Calculated properties

interstitial O near the interface of amorphous HfO2 on amorphous InGa3Zn2O8, 0.3 Å into the amorphous InGa3Zn2O8 from interface 1, bonded to 1 O + 2 Zn at charge +1, bonded to 2 Hf + 2 Zn at charge -2 / HISS (remark: one site in one model; a metastable level in HSE06; includes a wider rearrangement of the stack; the same calculation in HSE06 missed its lab check) / 0/-1 trap level above the valence band edge of amorphous InGa3Zn2O8 2.60 eV / -1/-2 trap level above the valence band edge of amorphous InGa3Zn2O8 2.06 eV
gallium interstitial close to the amorphous Al2O3/amorphous InGa3Zn2O8 interface, 1.3 Å into the amorphous InGa3Zn2O8 from interface 1, bonded to 4 O at charge +3, bonded to 1 Ga + 3 O at charge +1 / HSE06 (remark: one site in one model; one charge is only metastable; includes a wider rearrangement of the stack; the defect moves or rebonds away from this site; not converged with the cell's size; an unsure charge correction; this method missed its lab check) / +3/+2 trap level above the valence band edge of amorphous InGa3Zn2O8 4.56 eV / (+3/+2) charge transition level below the CBM of amorphous InGa3Zn2O8 -1.70 eV / +3/+2 trap level above the valence band edge of amorphous Al2O3 4.29 eV / (+3/+2) charge transition level below the CBM of amorphous Al2O3 1.15 eV / +3/+1 trap level above the valence band edge of amorphous InGa3Zn2O8 3.45 eV / (+3/+1) charge transition level below the CBM of amorphous InGa3Zn2O8 -0.59 eV